Computed values

- R3m-phase InGaZnO4 doped on the Ga site at Sb/(Sb + Ga) = 11.1 at.% (1.4×10²¹ Sb atoms/cm³), gallium and zinc occupying different crystal layers, neutral dopant superlattice, r2SCAN cell parameters of the undoped host, SOC excluded: HSE06 on r2SCAN geometries (remark: not checked against measurements) calculated band gap Eg of the undoped host 2.995 eV, calculated lowest unoccupied minus highest occupied band energy in the doped supercell over the k-point set 1.478 eV
- an isolated pair of neutral Au and Bi atoms, lowest electronic state found, relative to the separate atoms: scalar-relativistic Hartree-Fock (remark: not checked against measurements; lacks spin-orbit coupling, which matters here) pair interaction energy at an interatomic distance of 2 Å 4.796 eV, pair interaction energy at an interatomic distance of 2.2 Å 1.282 eV, pair interaction energy at an interatomic distance of 2.4 Å -0.113 eV
- β-silicon nitride (P63/m), nearest-neighbor Ge_{Si}–O_{N} pair, charge 0, spin 1/2, on the N site with 3 Si at a mean 1.73 Å, about Cs symmetry, nucleus: Si with 4 N at 1.71 to 1.74 Å, 2.9 Å from the atom with the most spin, mean of 2 alike: HSE (remark: this charge is never the stable one; the isotropic part lacks core polarization) ²⁹Si isotropic hyperfine coupling constant 4.64 MHz, A_dip(²⁹Si) (A∥ = A_iso + 2A_dip) -0.44 MHz
- P21/c monoclinic phase of Hf0.5Zr0.5O2 with Sc dopants at 6.25% of cation sites and charge-neutralizing O vacancies at 1.56% of sites, -3% biaxial strain relative to the polar phase's (001) plane, lowest-energy orientation for this phase, one Hf15Zr15Sc2O63 SQS cell: r2SCAN+rVV10 average Bader charge of Sc 2.10 e, average Bader charge of Hf 2.70 e, average Bader charge of Zr 2.67 e, average Bader charge of O -1.35 e
- Al segregant at the Σ11 (332)[1-10] STGB in fcc Cu, 1.20 nm² per solute atom: RPBE (remark: only its sign in r2SCAN was checked against measurements) change in ideal work of separation per segregant atom, Rice-Wang thermodynamic model, segregant at its most favourable site on either fracture surface (negative if embrittling) 0.05 eV
- gas-phase ion-pair dissociation e⁻ + GeCl2(CO) → GeCl(CO)⁺ + Cl⁻ + e⁻: B2GP-PLYP-D3(BJ)//ωB97X-D3(BJ) (remark: not checked against measurements) thermochemical reaction threshold ΔE(0 K) 7.47 eV
- monoclinic hafnium oxide, As_{Hf}, net spin moment: 0 μB for charge +1, 1 μB for charge 0: r2SCAN + one-dimensional multiphonon theory with HSE06 coupling (remark: one charge is never the lowest (negative U); the host also self-traps holes; such values missed their lab check badly, and real capture can be far faster) σp (direct multiphonon, 300 K, q = 0) 2.1e-16 cm²
- gaseous tris(diethylamido)aluminium (Al(NEt2)3), N atom (bonded to 2 C and Al; one of 3 alike), isolated gas-phase molecule: HSE06 ΔSCF on r2SCAN+rVV10 geometries (remark: its lab check passed, but lacked some of these elements) nitrogen 1s ionisation energy referred to the vacuum level and calibrated against one measured line 403.05 eV, N 1s CLS relative to N coordinated to 3 H in an isolated NH3 molecule -2.47 eV
- gas-phase dissociative electron attachment e⁻ + InH2(NMe3) → InH(NMe3) + H⁻: ωB97M-V//ωB97X-D3(BJ) (remark: not checked against measurements) thermochemical reaction threshold ΔE(0 K) 0.94 eV
- dissociative electron capture by SbH yielding Sb⁻ + H in the gas phase: r2SCAN-D4//ωB97X-D3(BJ) (remark: not checked against measurements) thermochemical reaction threshold ΔE(0 K) 1.45 eV
- wurtzite AlN with Mg on 8.33% of the cation sites and Si on 8.33% of the cation sites, (0001) film at -1% biaxial strain, one quasi-random Al40Mg4Si4N48 cell: r²SCAN (remark: not checked against measurements) piezoelectrically stiffened longitudinal sound velocity along the c axis 11.16 km/s
- single gas-phase pair of neutral Nb and Os atoms, lowest electronic state found, relative to the separated-atom limit: scalar-relativistic PBE0 (remark: not checked against measurements; lacks spin-orbit coupling, which matters here) pair interaction energy at an interatomic distance of 1.8 Å -3.112 eV, pair interaction energy at an interatomic distance of 2 Å -4.415 eV